{"compound": "zeolitic SiO2 (IZA code LAU) under 0.8 bar at 335 K", "system": "Xe/Kr mixture, 20% Xe", "method": "VASP (rev-vdW-DF2)", "selectivity S": 14.2}